Pd₂Cu₃In₃ [P6̄2m, #189]
functional: MACE-MPA-0 (machine-learned potential)
remark: doubtful: it relaxed to a cell whose proportions differ from the given one's by over 8%
bulk modulus K: 87 GPa